Calculated properties

- intermetallic Mn2Fe3Ni2 (I4mm), (110) in-plane biaxial strain of -3%, no out-of-plane cell relaxation: HSE06 hybrid DFT (remark: doubtful: the average over energy may be far from the value at the Fermi level itself, and can even change the other way) density of states within about 0.2 eV of the Fermi level 0.403 states/eV per atom
- BaMoO4 (barium molybdenum oxide) (I4_1/a), pressure: 16 GPa: HSE06 hybrid DFT volume 14.1 Å³/atom
- Rb2CuBr7 (rubidium copper bromide) (I4/mmm): evGW0@PBEsol computed smallest direct gap 1.994 eV
- Ag2 Ge1 S3 (Cmc2_1), (100) plane strained biaxially by +2.4%: SevenNet-l3i5 (machine-learned potential) energy relative to the unstrained cell 4.394 meV/atom, mean in-plane stress, positive in tension 1.287 GPa
- intermetallic MgZrPd2 (P6_3/mmc): PET-MAD-S 1.6 (machine-learned potential) (remark: without LO-TO splitting) highest zone-center phonon 303 cm-1
- Au6 Nb1 P1 S8 (P-4m2): DFT (PBEsol) volume 27.2 Å³/atom
- CdSc2SnO6 (cadmium scandium tin oxide) (R3), [0001] axis strained uniaxially by +0.5%: r2SCAN meta-GGA mean transverse strain -0.128 %
- ordered Ir3In0.5Al0.5 (P4/mmm): HSE12s computed band gap 0.00 eV